O(2×2)/Ru(0001) surface with hcp-site O at 1/4 ML coverage, surface Ru atom (bonded to O and 9 Ru, and to I of the adsorbate; 1.1 Å below the adsorbate-free surface's top heavy atom; one of 3 alike) beside intact adsorbed HfI4, surface coverage 0.99 nm⁻² by r²SCAN ΔSCF on r²SCAN+rVV10 geometries (remark: its lab check passed, but had no case like this; partly dissociated, with a bond stretched by over 18%; a bond of the surface opens) => Ru 3d5/2 core-level binding energy (CLBE, Fermi-level reference, aligned to one measured peak) 280.10 eV, EB(Ru 3d5/2) − EB(substrate Ru 3d5/2) 0.11 eV, initial-state contribution to the Ru 3d5/2 core-level shift relative to the substrate peak 0.18 eV, relaxation contribution to the Ru 3d5/2 chemical shift with respect to the substrate peak -0.07 eV
bare RuAl(110), surface Ru atom (bonded to 6 Al and 4 Ru, and to Al of the adsorbate; level with the adsorbate-free surface's top heavy atom) beside reacted AlMe2Cl (split into C2H6Al (on Ru) and Cl (on Al and Ru)), coverage 1.00 per nm² by r²SCAN ΔSCF on r²SCAN+rVV10 geometries (remark: its lab check passed, but had no case like this; its calibration, in a metal, may not carry over; other products may be lower) => Ru 3d5/2 core-level binding energy (CLBE, Fermi-level reference, aligned to one measured peak) 278.64 eV